First-principles data

m-HfO2, silicon-nitrogen pair (Si(Hf)–N(O)) by PBE0 (remark: N_O–Si_Hf(+5) can rearrange into a lower defect) -> binding energy of the complex for N(O)⁺⁴ + Si(Hf)⁺¹ ⇌ (N(O)-Si(Hf))⁺⁵ (positive if bound) 2.00 eV